First-principles data

Q: What does MACE-MPA-0 (machine-learned potential) give for LuNbO4 in P-4m2, tetragonal?
A: The volume per atom is 11.3 A^3/atom.

Q: What does r²SCAN give for CdPbAs2 in Aem2, orthorhombic?
A: The ΔE_f is -0.05 eV atom⁻¹.